Simulation summary

[rev-vdW-DF2] ring fragment cyclo[CCCCHCH] on Al-terminated D0_23-ZrAl3(110) (remark: this method missed its lab check): energy of formation from CH4(g) and H2(g) = 6.53 eV
[optB88-vdW//rev-vdW-DF2] CH3O adsorbed on Ru(0001) precovered with 9.8 CO per nm², 1.02 nm² cell (remark: the same calculation in rev-vdW-DF2 missed its lab check on clean surfaces): formation energy E_f with respect to gaseous CH4, H2O and H2 = 0.12 eV, ΔE_ads relative to the clean surface (positive = weaker adsorption) = -0.16 eV
[r²SCAN] RhSi in Pnma, neutral V_Rh center, chemical potentials bounded by the elemental phases or spontaneous vacancy formation, competing compounds not considered (remark: not checked against measurements): formation energy under Rh-rich conditions = 2.96 eV, formation energy under Si-rich conditions = 1.27 eV
[HSE06 (relaxed in HSE06)] O interstitial in amorphous Ga-Zn-O (Ga:Zn = 1:5), site where the defect resides as a peroxide in charge state 0, first O coordinated by Zn (2.02, 2.03, 2.10 Å), second O by Zn (1.96, 2.16 Å), Fermi level at the conduction band minimum, relative to ½O2 (remark: a learned potential made the glass; not checked against measurements, and a related check on crystals missed; one site in one model; a lower form exists; includes a lasting rearrangement of the glass): formation energy of the defect in the -2 charge state = -1.32 eV
[r²SCAN] near-interfacial F_i defect in an a-HfO2/a-InGaZn4O7 stack, 3.3 Å into the amorphous InGaZn4O7 from interface 1, bonded to 1 In + 1 Zn at charge -1, Fermi level at the VBM of amorphous InGaZn4O7, against F2 molecules (remark: one site in one model; includes a wider rearrangement of the stack; not converged with the cell's size; not checked against measurements): formation energy, charge state -1 = -1.20 eV
[r²SCAN+rVV10//rev-vdW-DF2] Al(CH3)2* on Al/Co-terminated CoAl(110) precovered with 6.6 CO/nm², supercell area of 0.91 nm² (remark: the same calculation in rev-vdW-DF2 missed its lab check on clean surfaces; the slab's lower magnetic state isn't used): formation energy (reference species: Al(s), CH4(g), H2(g)) = -0.18 eV
[optB88-vdW//rev-vdW-DF2] SiHF* on Co/Si-terminated CoSi2(110) (remark: the same calculation in rev-vdW-DF2 missed its lab check): formation energy E_f with respect to gaseous HF, SiH4 and H2 = -1.79 eV
[DD-PBE0] an interstitial N2 molecule in amorphous In-Ga-Zn oxide (In:Ga:Zn = 2:1:2), at a site beside a void where it rests at charge 0 as an N2 molecule, with N bonded to no metal, and N bonded to no metal, Fermi level at the conduction band minimum, against N2 gas (remark: a learned potential made the glass; not checked against measurements; without dispersion; one site in one model; includes a lasting rearrangement of the glass): formation energy of the defect in the 0 charge state = 1.43 eV